Computed values

r2SCAN molecular dynamics predicts that the recoil ejection of N from the surface of bare β-Mo2N(001) (outward normal impulse on an outermost nitrogen atom bound to the surface via 5 molybdenum neighbors, 1.44 nm² simulation cell at 0 K) (remark: not checked against measurements) has an est. post-escape outward K.E. of N (recoil energy 8.748 eV) of 0.22 eV and an est. post-escape outward K.E. of N (recoil energy 11.86 eV) of 3.45 eV.